{"compound": "Sb2S3", "space_group": "C2/m", "system": "-4.5% uniaxial deformation along [100]", "expt.": "unstrained Sb2S3 (Pnma): smallest direct gap 1.72 eV (single crystal, direct, optical absorption)", "method": "PBEsol+D3(BJ)", "calculated lowest direct band-gap energy E_dir [eV]": 0.749}
{"compound": "Zr2GeSiO8", "space_group": "I-4", "system": "+3% biaxial strain in the (110) plane", "method": "DFT (PBEsol)", "strain energy per atom [meV per atom]": 19.88, "average in-plane stress (σxx + σyy)/2 (tensile > 0) [GPa]": 10.18}